Calculated properties

| formula | symmetry | system | theory | result |
|---|---|---|---|---|
| CsRbLa2O4 | P-6m2 | - | r2SCAN meta-GGA | lattice constant a 3.751 Å; lattice constant c 13.43 Å |
| tetragonal ZrVRh₆ | P4/mmm | - | r2SCAN meta-GGA | lattice constant a 3.850 Å; lattice constant c 7.723 Å |
| orthorhombic Rb₂Ag₂HfS₄ | C222 | Sb_Hf, 1 in 4 | HSE06 hybrid DFT | lattice constant a 6.171 Å; lattice constant b 13.65 Å; lattice constant c 6.142 Å; mean distance from the doped site to its 4 nearest neighbours 2.490 Å; change in volume per atom 1.116 % |
| hexagonal BaAuP | P6₃/mmc | Sn_P, 5.56% Sn | r2SCAN meta-GGA | lattice constant a 4.441 Å; lattice constant c 9.175 Å; mean distance from the doped site to its 3 nearest neighbours 2.711 Å; change in volume per atom 1.294 % |